(11-20) NiB4 surface in R-3m, No. 166, 10.1 Å film by vdW-DF3-opt2 => work function φ 5.40 eV
UFe8Al4 in C2/m, neutral U-on-Fe antisite (site 1 of 2), 26-atom cell, from the pure elements by DFT-LDA (remark: doubtful: it includes the strain energy of another functional's geometry) => formation energy 0.33 eV
cubic perovskite BaNbO3 in Pm-3m, Rb substituting for Ba, 1 in 8 by r²SCAN => N(E) within ~0.4 eV of E_F 0.266 states/eV per atom
Ni7B3 in P63mc, neutral Ni vacancy (site 1 of 3), 40-atom cell, B-rich by r²SCAN-L (remark: doubtful: it includes the strain energy of another functional's geometry) => formation energy 1.18 eV